According to PBE+D3(BJ), Cu₂Bi₂Al₂S₃Cl₈ [P6₃/m] has an atomic volume of 25.0 Å^3/atom.
According to PBEsol, ordered Sn₀.₇₅Ge₀.₂₅F₂ [C2] has a formation energy per atom of -2.21 eV per atom.
At the LDA level, the (110) surface of MnNiAs [F-43m] (6.0 Å film) shows a net magnetization of 1.31 μB per atom.
According to PBEsol, the (001) facet of β-SnF₂ (slab thickness = 8.2 Å) has an ionization energy of 5.78 eV.
At the PBE level, the (112̄0) facet of ordered In₀.₅Ga₀.₅N [R3m] (slab thickness = 8.5 Å) shows an ionization energy of 5.22 eV.
According to rev-vdW-DF2, the (110) facet of WGeSi [I4mm] (slab thickness = 4.6 Å) has a density of states within about 0.2 eV of the Fermi energy of 0.882 states/eV per atom.
At the r2SCAN level, C3Si3N8 [Pm] shows a mean nearest-neighbour (NN) distance of carbon for a coordination number of 4 of 1.557 angstrom.
According to r2SCAN, the (100) facet of In₃GaTe₂Se₂ [C2] (slab thickness = 12.2 Å) has a theoretical smallest direct gap of 0.932 eV.
At the PBE level, the (112̄0) facet of Sr₂AgAuBi₂ [P6̄m2] (slab thickness = 7.4 Å) shows a mean nearest-neighbor separation of 2.973 angstrom, a geometric slab thickness excluding atomic radii of 5.521 angstrom and a minimum interatomic distance of 2.773 angstrom.
At the PET-OMat-S (machine-learned potential) level, Ru5Rh [C2/m] shows an atomic volume of 13.8 Å^3/atom.
At the PBEsol level, neutral Ti on the Ni site (Ti_{Ni}) in TiNiSi₂ [Pmmn] (32-atom supercell) shows a density of states within about 0.4 eV of the Fermi energy of 0.509 states/eV per atom.
According to PET-OMAD-S (machine-learned potential), InGaNAs [P3m1] has a lowest optical phonon frequency at Γ (imaginary shown as negative) of 65.16 1/cm.